1. Ag2TlAlS4 (space group I-4), Si substituting for Al, 1 in 4: r²SCAN lattice constant a 5.829 Å, lattice constant c 11.06 Å, mean distance from the doped site to its 4 nearest neighbours 2.145 Å, change in volume per atom 0.655 %
2. Sc2Ge3Te6 (space group Cm, no. 8), Se_Te (site 3 of 6), 1 in 18: N12 density of states within about 0.4 eV of the Fermi level 0.240 states/eV per atom
3. ScTaGa (space group P4/nmm, no. 129): PBEsol+SOC density of states within about 0.2 eV of the Fermi level 0.578 states/eV per atom
4. Ag2CuSbSe4 (space group I-42m, no. 121), Mg_Ag, 1 in 8: BEEF-vdW density of states within about 0.4 eV of the Fermi level 0.402 states/eV per atom